First-principles data

1. C4H4BrN2NaO3 in C2/c, self-trapped hole: r2SCAN+rVV10 trapping energy 0.91 eV, level above valence band 2.27 eV, distortion energy 1.36 eV
2. LiNbO2 in P6_3/mmc, excess electron self-trapped as a small polaron: DFT-r2SCAN (remark: no self-trapped carrier was found) trapping energy 0.00 eV